Computed values

| Formula | Symmetry | System | Method | Remark | Result |
|---|---|---|---|---|---|
| EuMn2Sb2 | P-3m1, #164 | - | DFT (PBEsol) | not the ground state | minimum optical phonon frequency ω_min at the Γ point (imaginary modes negative) 62.42 cm-1 |
| Na2Cu2ZrTe4 | C2/m, #12 | - | SevenNet-0 (machine-learned potential) | - | minimum optical phonon frequency ω_min at the Γ point (imaginary modes negative) 21.11 cm-1 |
| MgGeN2 | R3m, #160 | +0.5% uniaxial strain along [0001] | PET-MAD-S 1.6 (machine-learned potential) | - | minimum optical phonon frequency ω_min at the Γ point (imaginary modes negative) 170.7 cm-1; mean κ_lat (T = 300 K) 52.48 W/m-K; κL perpendicular to c at 300 K 57.74 W/m-K; lattice thermal conductivity in the c direction at 300 K 41.96 W/m-K; directionally averaged lattice thermal conductivity at 300 K without isotope scattering 59.55 W/m-K |
| Sc2RhPt | P4/mmm | - | MACE-MPA-0 (machine-learned potential) | - | minimum optical phonon frequency ω_min at the Γ point (imaginary modes negative) 91.73 cm-1 |
| rhombohedral BiFeO3 | R3c | -3% biaxial strain in the (0001) plane, other dimensions held | HSE06 hybrid DFT | - | minimum optical phonon frequency ω_min at the Γ point (imaginary modes negative) 91.31 cm-1 |
| LaAl2Sb | P4/mmm | - | DFT (PBEsol) | - | minimum optical phonon frequency ω_min at the Γ point (imaginary modes negative) 48.56 cm-1 |
| Cd2B | P-3m1, #164 | - | r2SCAN meta-GGA | - | minimum optical phonon frequency ω_min at the Γ point (imaginary modes negative) 29.93 cm-1 |
| D022 TaPd3 | - | +3% biaxial strain in the (001) plane, other dimensions held | HSE06 hybrid DFT | - | minimum optical phonon frequency ω_min at the Γ point (imaginary modes negative) 89.83 cm-1 |
| SiCl3 | R-3, #148 | - | optPBE-vdW | - | minimum optical phonon frequency ω_min at the Γ point (imaginary modes negative) 34.29 cm-1 |
| Ca2PtH4 | I4/mmm, #139 | - | DFT (PBEsol) | - | minimum optical phonon frequency ω_min at the Γ point (imaginary modes negative) 125.8 cm-1 |
| Co8N | Fm-3m, #225 | +3% shear strain between [001] and [110] | r2SCAN meta-GGA | - | minimum optical phonon frequency ω_min at the Γ point (imaginary modes negative) 96.43 cm-1 |
| Hf2MoSiC4 | P3m1, #156 | +2.25% uniaxial strain along [1-100] | DFT (PBEsol) | doubtful: the cells may differ in a second way, such as a distortion that only some of them made, so their differences needn't come from the stated change | minimum optical phonon frequency ω_min at the Γ point (imaginary modes negative) 29.47 cm-1 |
| NaOsF6 | R-3m, #166 | - | HSE06 hybrid DFT | - | minimum optical phonon frequency ω_min at the Γ point (imaginary modes negative) -80.52 cm-1 |
| LaMoN3 | Pmc2_1, #26 | -1.6% uniaxial strain along [010] | r2SCAN meta-GGA | - | minimum optical phonon frequency ω_min at the Γ point (imaginary modes negative) -92.68 cm-1; mean electronic dielectric constant ε∞ 11.54; n∞ (orientational average) 3.397 |
| ScAlN2 | R3m | at 6 GPa | DFT (PBEsol) | - | minimum optical phonon frequency ω_min at the Γ point (imaginary modes negative) 154.8 cm-1; mean κ_lat (T = 300 K) 81.39 W/m-K; κL perpendicular to c at 300 K 97.30 W/m-K; lattice thermal conductivity in the c direction at 300 K 49.57 W/m-K; directionally averaged lattice thermal conductivity at 300 K without isotope scattering 81.45 W/m-K |
| ZrS | P-62m, #189 | - | BLYP | - | minimum optical phonon frequency ω_min at the Γ point (imaginary modes negative) 88.48 cm-1 |
| dry ice (CO2) | - | at 4 GPa | rVV10 | - | minimum optical phonon frequency ω_min at the Γ point (imaginary modes negative) 104.4 cm-1 |
| ScPo | P63/mmc | - | optB88-vdW | - | minimum optical phonon frequency ω_min at the Γ point (imaginary modes negative) 86.76 cm-1 |
| PtNi2Si4 | R-3m, #166 | - | HSE06 hybrid DFT | - | minimum optical phonon frequency ω_min at the Γ point (imaginary modes negative) 72.49 cm-1 |
| SrMg2Sb2O8 | R-3, #148 | - | DFT (PBEsol) | - | minimum optical phonon frequency ω_min at the Γ point (imaginary modes negative) -84.32 cm-1; mean electronic dielectric constant ε∞ 3.832; n∞ (orientational average) 1.958; optical birefringence (extraordinary minus ordinary) -0.029 |
| Zn4SeS2Te | Cm, #8 | - | DFT (PBEsol) | - | minimum optical phonon frequency ω_min at the Γ point (imaginary modes negative) 48.20 cm-1 |
| Cu2CdSiSeTe3 | Cm, #8 | - | r2SCAN meta-GGA | - | minimum optical phonon frequency ω_min at the Γ point (imaginary modes negative) 45.25 cm-1 |
| IrCu8 | I4/mmm | +1.5% uniaxial strain along [110] | DFT (PBEsol) | - | minimum optical phonon frequency ω_min at the Γ point (imaginary modes negative) 125.3 cm-1 |
| K2BaTa2O7 | I4/mmm | on the lattice of K2SrTa2O7 | r2SCAN meta-GGA | - | minimum optical phonon frequency ω_min at the Γ point (imaginary modes negative) 72.99 cm-1; mean electronic dielectric constant ε∞ 3.962; n∞ (orientational average) 1.990; optical birefringence (extraordinary minus ordinary) -0.127 |
| SrAuZn2Sn | Imm2, #44 | - | DFT (PBEsol) | - | minimum optical phonon frequency ω_min at the Γ point (imaginary modes negative) 59.02 cm-1; λ 0.540; electronic mean free path ℓ at 300 K 6.417 nm |
| rock-salt ZnSe | - | +3% biaxial strain in the (001) plane | PET-OMat-S (machine-learned potential) | - | minimum optical phonon frequency ω_min at the Γ point (imaginary modes negative) -90.00 cm-1 |
| Sc5Nb2O12 | C2/m, #12 | -1.5% biaxial strain in the (100) plane, other dimensions held | PET-MAD-S 1.6 (machine-learned potential) | - | minimum optical phonon frequency ω_min at the Γ point (imaginary modes negative) 106.1 cm-1 |
| Y2Au2Ga | Cmmm | - | DFT (PBEsol) | - | minimum optical phonon frequency ω_min at the Γ point (imaginary modes negative) 64.23 cm-1 |
| Mg3Zn3HfO8 | C2/m, #12 | - | DFT (PBEsol) | - | minimum optical phonon frequency ω_min at the Γ point (imaginary modes negative) 55.98 cm-1; mean electronic dielectric constant ε∞ 4.214; n∞ (orientational average) 2.053 |
| Ta2CSi | Pmc2_1, #26 | - | PET-MAD-S 1.6 (machine-learned potential) | - | minimum optical phonon frequency ω_min at the Γ point (imaginary modes negative) 92.72 cm-1 |
| TiNiGe | Pnma | +0.75% biaxial strain in the (001) plane | r2SCAN meta-GGA | - | minimum optical phonon frequency ω_min at the Γ point (imaginary modes negative) 107.7 cm-1 |
| β′-MoO3 | - | - | r2SCAN meta-GGA | - | minimum optical phonon frequency ω_min at the Γ point (imaginary modes negative) 40.81 cm-1 |